1. Dy₂BaS₄ (No. 62): DFT-HSE06 (remark: 4f levels left out) calculated least direct gap 2.62 eV, calculated band gap with spin-orbit coupling 2.59 eV
2. AlCo₃Mg₂S₈ (No. 166): DFT-HSE06 calculated least direct gap 2.54 eV
3. TaMnO₄ (No. 14): DFT-HSE06 calculated least direct gap 2.98 eV, calculated band gap with spin-orbit coupling 2.90 eV
4. HgGa2O4 (Fd-3m): DFT-HSE06 calculated least direct gap 2.20 eV
5. cadmium hafnate (CdHfO₃) (No. 148): DFT-HSE06 calculated least direct gap 4.75 eV
6. antimony oxysulfide (Sb₂OS₂) (No. 129): HSE06+D3 calculated least direct gap 0.40 eV, density 5.64 g/cm³, energy above competing phases 61 meV/atom [experimental value: Sb2OS2 (kermesite, P-1): density = 4.7 g/cm³]
7. RhNiTeO₆ (No. 102): DFT-HSE06 calculated least direct gap 1.55 eV, calculated band gap with spin-orbit coupling 1.47 eV
8. AlCuSeS (No. 9): DFT-HSE06 calculated least direct gap 2.70 eV